Relaxed structures from a DFT study of atomic I adsorbed on Al-terminated Al3Ta(110) precovered with 17.2 Al per nm²

They can include metastable forms and reference structures, such as a clean host or a free molecule. Learned potentials proposed many of the starting structures, and made any amorphous part.

A slab (Al90ITa18), relaxed in rev-vdW-DF2 with the first 48 atoms held:
109
Lattice="10.8783 0 0 -2.7196 12.8247 0 0 0 27.5" pbc="T T F"
Al 1.36 2.138 6
Al 4.079 2.138 6
Al 6.799 2.138 6
Al 9.518 2.138 6
Al -1.36 6.412 6
Al 1.36 6.412 6
Al 4.079 6.412 6
Al 6.799 6.412 6
Al -1.36 10.687 6
Al 1.36 10.687 6
Al 4.079 10.687 6
Al 6.799 10.687 6
Al 0 0 7.36
Ta 2.72 0 7.36
Al 5.439 0 7.36
Ta 8.159 0 7.36
Ta 0 4.275 7.36
Al 2.72 4.275 7.36
Ta 5.439 4.275 7.36
Al 8.159 4.275 7.36
Al 0 8.55 7.36
Ta 2.72 8.55 7.36
Al 5.439 8.55 7.36
Ta 8.159 8.55 7.36
Al 1.36 2.138 8.72
Al 4.079 2.138 8.72
Al 6.799 2.138 8.72
Al 9.518 2.138 8.72
Al -1.36 6.412 8.72
Al 1.36 6.412 8.72
Al 4.079 6.412 8.72
Al 6.799 6.412 8.72
Al -1.36 10.687 8.72
Al 1.36 10.687 8.72
Al 4.079 10.687 8.72
Al 6.799 10.687 8.72
Ta 0 0 10.079
Al 2.72 0 10.079
Ta 5.439 0 10.079
Al 8.159 0 10.079
Al 0 4.275 10.079
Ta 2.72 4.275 10.079
Al 5.439 4.275 10.079
Ta 8.159 4.275 10.079
Ta 0 8.55 10.079
Al 2.72 8.55 10.079
Ta 5.439 8.55 10.079
Al 8.159 8.55 10.079
Al 1.358 2.133 11.443
Al 4.081 2.133 11.444
Al 6.793 2.136 11.423
Al 9.523 2.135 11.423
Al -1.36 6.415 11.437
Al 1.362 6.41 11.441
Al 4.079 6.411 11.44
Al 6.798 6.416 11.439
Al -1.36 10.687 11.436
Al 1.36 10.687 11.437
Al 4.08 10.688 11.447
Al 6.797 10.689 11.445
Ta -0.003 4.274 12.742
Ta 5.442 4.274 12.742
Ta 2.721 8.548 12.736
Ta 8.158 8.555 12.732
Ta 0 12.817 12.733
Ta 8.158 0.017 12.772
Al 8.158 4.282 12.897
Al 0.001 8.541 12.933
Al 5.438 8.553 12.944
Al -2.715 12.808 12.934
Al 2.715 12.806 12.934
Al 2.72 4.259 12.951
Al 6.794 2.143 14.107
Al 9.521 2.142 14.11
Al 1.356 2.106 14.177
Al 4.082 2.108 14.182
Al -1.357 6.418 14.165
Al 1.364 6.401 14.171
Al 4.078 6.404 14.166
Al 6.794 6.421 14.167
Al -1.358 10.665 14.165
Al 1.359 10.661 14.163
Al 4.081 10.683 14.191
Al 6.796 10.686 14.187
Al -0.002 12.762 15.549
Al 8.157 0.023 15.623
Al 0.027 4.258 15.572
Al 5.413 4.266 15.572
Al 2.725 8.514 15.558
Al 8.157 8.518 15.553
Al 8.157 4.299 15.692
Al 2.724 4.231 15.874
Al 0.004 8.471 15.851
Al 5.44 8.504 15.867
Al -2.688 12.691 15.861
Al 2.684 12.699 15.858
Al 6.641 2.07 16.893
Al 9.677 2.061 16.891
Al 1.398 2.041 16.971
Al 4.043 2.047 16.976
Al 1.369 6.369 16.996
Al 4.08 6.377 16.991
Al 6.808 6.368 16.981
Al 9.512 6.354 16.987
Al -1.347 10.59 17
Al 1.347 10.595 16.997
Al 4.084 10.623 16.999
Al 6.793 10.618 17.001
I 8.166 2.622 19.129

A slab (Al90ITa18), relaxed in rev-vdW-DF2 with the first 48 atoms held:
109
Lattice="10.8783 0 0 -2.7196 12.8247 0 0 0 27.5" pbc="T T F"
Al 1.36 2.138 6
Al 4.079 2.138 6
Al 6.799 2.138 6
Al 9.518 2.138 6
Al -1.36 6.412 6
Al 1.36 6.412 6
Al 4.079 6.412 6
Al 6.799 6.412 6
Al -1.36 10.687 6
Al 1.36 10.687 6
Al 4.079 10.687 6
Al 6.799 10.687 6
Al 0 0 7.36
Ta 2.72 0 7.36
Al 5.439 0 7.36
Ta 8.159 0 7.36
Ta 0 4.275 7.36
Al 2.72 4.275 7.36
Ta 5.439 4.275 7.36
Al 8.159 4.275 7.36
Al 0 8.55 7.36
Ta 2.72 8.55 7.36
Al 5.439 8.55 7.36
Ta 8.159 8.55 7.36
Al 1.36 2.138 8.72
Al 4.079 2.138 8.72
Al 6.799 2.138 8.72
Al 9.518 2.138 8.72
Al -1.36 6.412 8.72
Al 1.36 6.412 8.72
Al 4.079 6.412 8.72
Al 6.799 6.412 8.72
Al -1.36 10.687 8.72
Al 1.36 10.687 8.72
Al 4.079 10.687 8.72
Al 6.799 10.687 8.72
Ta 0 0 10.079
Al 2.72 0 10.079
Ta 5.439 0 10.079
Al 8.159 0 10.079
Al 0 4.275 10.079
Ta 2.72 4.275 10.079
Al 5.439 4.275 10.079
Ta 8.159 4.275 10.079
Ta 0 8.55 10.079
Al 2.72 8.55 10.079
Ta 5.439 8.55 10.079
Al 8.159 8.55 10.079
Al 1.357 2.135 11.443
Al 4.081 2.135 11.437
Al 6.798 2.133 11.436
Al 9.521 2.134 11.443
Al 4.077 6.408 11.442
Al 6.801 6.409 11.444
Al -1.358 10.686 11.429
Al 1.359 10.685 11.428
Al 4.08 10.684 11.438
Al 6.796 10.686 11.437
Al -1.357 6.416 11.45
Al 1.357 6.415 11.45
Ta 2.72 -0.001 12.733
Ta 5.439 4.265 12.739
Ta 2.713 8.546 12.728
Ta 8.165 8.549 12.731
Ta 5.437 12.817 12.735
Ta 0 4.268 12.756
Al 2.718 4.257 12.934
Al 8.16 4.256 12.934
Al 2.719 12.797 12.944
Al 8.159 12.798 12.942
Al 5.438 8.527 12.955
Al 0.001 8.55 12.963
Al -1.355 10.668 14.148
Al 1.358 10.666 14.144
Al 1.361 2.095 14.175
Al 4.083 2.104 14.166
Al 6.796 2.102 14.161
Al 9.518 2.094 14.178
Al -1.345 6.405 14.181
Al 1.345 6.405 14.183
Al 4.07 6.376 14.182
Al 6.807 6.375 14.188
Al 4.079 10.655 14.168
Al 6.794 10.657 14.166
Al 2.65 8.487 15.533
Al 8.224 8.482 15.539
Al 0.001 4.176 15.576
Al 5.436 4.197 15.564
Al 0.002 12.735 15.559
Al 5.435 12.764 15.556
Al 2.735 4.111 15.813
Al 8.14 4.124 15.806
Al 5.437 8.413 15.88
Al 2.712 12.686 15.91
Al 8.165 12.684 15.907
Al -0.001 8.034 16.256
Al 1.351 2.004 17.001
Al 4.088 2.016 16.999
Al 6.789 2.027 16.996
Al 9.527 2.014 17.003
Al 4.063 6.27 16.998
Al 6.81 6.274 16.998
Al -1.328 10.473 16.967
Al 1.324 10.479 16.958
Al 4.08 10.554 16.996
Al 6.792 10.552 17.001
Al 1.412 5.997 17.278
Al 9.463 6 17.28
I -0.01 5.044 19.55

A slab (Al90ITa18), relaxed in rev-vdW-DF2 with the first 48 atoms held:
109
Lattice="10.8783 0 0 -2.7196 12.8247 0 0 0 27.5" pbc="T T F"
Al 1.36 2.138 6
Al 4.079 2.138 6
Al 6.799 2.138 6
Al 9.518 2.138 6
Al -1.36 6.412 6
Al 1.36 6.412 6
Al 4.079 6.412 6
Al 6.799 6.412 6
Al -1.36 10.687 6
Al 1.36 10.687 6
Al 4.079 10.687 6
Al 6.799 10.687 6
Al 0 0 7.36
Ta 2.72 0 7.36
Al 5.439 0 7.36
Ta 8.159 0 7.36
Ta 0 4.275 7.36
Al 2.72 4.275 7.36
Ta 5.439 4.275 7.36
Al 8.159 4.275 7.36
Al 0 8.55 7.36
Ta 2.72 8.55 7.36
Al 5.439 8.55 7.36
Ta 8.159 8.55 7.36
Al 1.36 2.138 8.72
Al 4.079 2.138 8.72
Al 6.799 2.138 8.72
Al 9.518 2.138 8.72
Al -1.36 6.412 8.72
Al 1.36 6.412 8.72
Al 4.079 6.412 8.72
Al 6.799 6.412 8.72
Al -1.36 10.687 8.72
Al 1.36 10.687 8.72
Al 4.079 10.687 8.72
Al 6.799 10.687 8.72
Ta 0 0 10.079
Al 2.72 0 10.079
Ta 5.439 0 10.079
Al 8.159 0 10.079
Al 0 4.275 10.079
Ta 2.72 4.275 10.079
Al 5.439 4.275 10.079
Ta 8.159 4.275 10.079
Ta 0 8.55 10.079
Al 2.72 8.55 10.079
Ta 5.439 8.55 10.079
Al 8.159 8.55 10.079
Al 4.08 2.138 11.437
Al 6.801 2.137 11.44
Al 9.523 2.135 11.442
Al -1.354 6.414 11.443
Al 4.079 6.414 11.435
Al 6.799 6.412 11.441
Al -1.359 10.684 11.43
Al 1.36 10.688 11.432
Al 4.082 10.688 11.44
Al 6.801 10.689 11.436
Al 1.354 2.134 11.452
Al 1.356 6.417 11.452
Ta 2.711 -0.001 12.729
Ta 8.168 0.001 12.74
Ta 5.44 4.275 12.731
Ta 8.166 8.544 12.741
Ta 2.714 8.556 12.726
Ta 0.003 4.275 12.751
Al 2.722 4.277 12.899
Al 8.164 4.276 12.921
Al 2.719 12.82 12.95
Al 0.001 8.563 12.963
Al 5.438 8.559 12.951
Al 8.159 12.808 12.968
Al -1.355 10.679 14.148
Al 1.349 2.108 14.195
Al 4.066 2.139 14.167
Al 6.79 2.133 14.171
Al 9.521 2.126 14.175
Al -1.362 6.425 14.178
Al 1.346 6.439 14.197
Al 4.066 6.417 14.16
Al 6.788 6.419 14.173
Al 1.366 10.693 14.153
Al 4.087 10.695 14.173
Al 6.804 10.682 14.163
Al 2.708 8.562 15.538
Al -0.012 12.785 15.544
Al 8.25 0.022 15.559
Al -0.098 4.274 15.553
Al 5.36 4.282 15.555
Al 8.242 8.557 15.564
Al 2.666 4.264 15.684
Al 8.037 4.291 15.763
Al 5.451 0.022 15.891
Al 5.459 8.557 15.897
Al 0.076 8.299 16.23
Al 0.087 0.241 16.266
Al 3.975 2.153 16.965
Al 6.709 2.193 17
Al 9.395 2.262 17.01
Al 9.398 6.3 17.019
Al 3.975 6.391 16.959
Al 6.706 6.39 16.997
Al 1.393 10.644 16.983
Al -1.306 10.678 16.964
Al 4.125 10.718 16.998
Al 6.867 10.724 16.97
Al 1.29 2.519 17.311
Al 1.294 6.031 17.297
I 0.964 4.279 19.516

A slab (Al90ITa18), relaxed in rev-vdW-DF2 with the first 48 atoms held:
109
Lattice="10.8783 0 0 -2.7196 12.8247 0 0 0 27.5" pbc="T T F"
Al 1.36 2.138 6
Al 4.079 2.138 6
Al 6.799 2.138 6
Al 9.518 2.138 6
Al -1.36 6.412 6
Al 1.36 6.412 6
Al 4.079 6.412 6
Al 6.799 6.412 6
Al -1.36 10.687 6
Al 1.36 10.687 6
Al 4.079 10.687 6
Al 6.799 10.687 6
Al 0 0 7.36
Ta 2.72 0 7.36
Al 5.439 0 7.36
Ta 8.159 0 7.36
Ta 0 4.275 7.36
Al 2.72 4.275 7.36
Ta 5.439 4.275 7.36
Al 8.159 4.275 7.36
Al 0 8.55 7.36
Ta 2.72 8.55 7.36
Al 5.439 8.55 7.36
Ta 8.159 8.55 7.36
Al 1.36 2.138 8.72
Al 4.079 2.138 8.72
Al 6.799 2.138 8.72
Al 9.518 2.138 8.72
Al -1.36 6.412 8.72
Al 1.36 6.412 8.72
Al 4.079 6.412 8.72
Al 6.799 6.412 8.72
Al -1.36 10.687 8.72
Al 1.36 10.687 8.72
Al 4.079 10.687 8.72
Al 6.799 10.687 8.72
Ta 0 0 10.079
Al 2.72 0 10.079
Ta 5.439 0 10.079
Al 8.159 0 10.079
Al 0 4.275 10.079
Ta 2.72 4.275 10.079
Al 5.439 4.275 10.079
Ta 8.159 4.275 10.079
Ta 0 8.55 10.079
Al 2.72 8.55 10.079
Ta 5.439 8.55 10.079
Al 8.159 8.55 10.079
Al 1.357 2.134 11.45
Al 4.078 2.141 11.444
Al 6.801 2.142 11.442
Al -1.357 6.414 11.443
Al 1.358 6.415 11.443
Al 4.08 6.417 11.436
Al 6.797 6.415 11.437
Al -1.362 10.688 11.429
Al 1.362 10.689 11.437
Al 4.078 10.69 11.438
Al 6.8 10.69 11.428
Al 9.521 2.135 11.45
Ta 2.713 0.001 12.731
Ta 8.165 0.004 12.728
Ta 5.439 4.285 12.739
Ta 2.722 8.558 12.734
Ta 8.158 8.551 12.733
Ta 0 4.282 12.756
Al 2.718 4.293 12.934
Al 8.16 4.293 12.934
Al 0 8.576 12.942
Al 5.44 8.578 12.943
Al 5.44 0.023 12.955
Al 10.877 0 12.963
Al -1.365 10.706 14.148
Al 6.801 10.709 14.144
Al 1.346 2.144 14.181
Al 9.533 2.146 14.184
Al 4.071 2.174 14.188
Al 6.807 2.173 14.181
Al 4.082 6.448 14.161
Al 6.795 6.446 14.166
Al -1.362 6.454 14.175
Al 1.36 6.456 14.177
Al 1.364 10.717 14.165
Al 4.08 10.72 14.168
Al 2.655 0.065 15.539
Al 8.226 0.063 15.534
Al -0.002 4.373 15.575
Al 5.441 4.353 15.564
Al 2.723 8.609 15.556
Al 8.156 8.639 15.559
Al 2.738 4.424 15.805
Al 8.142 4.44 15.814
Al 5.44 0.136 15.881
Al -0.006 8.687 15.905
Al 5.446 8.688 15.907
Al 0.001 0.505 16.252
Al 4.068 2.275 16.999
Al 6.812 2.28 16.997
Al -1.351 6.544 17.002
Al 1.352 6.534 17.003
Al 4.088 6.523 16.996
Al 6.789 6.536 16.998
Al 1.366 10.82 17.001
Al 4.078 10.82 16.996
Al -1.391 10.897 16.968
Al 6.834 10.893 16.959
Al 1.414 2.543 17.275
Al 9.463 2.543 17.266
I 0.01 3.492 19.543
